DFT results

compound, symmetry, system, theory, result
ordered In0.6Ga0.4Sb, I-4m2, "(100) surface plane, thickness t = 6.7 Å", r2SCAN, electron affinity 4.49 eV
La2GaTe, Cmcm, "(001) surface plane, thickness t = 4.4 Å", r²SCAN+SOC, computed band gap 0.00 eV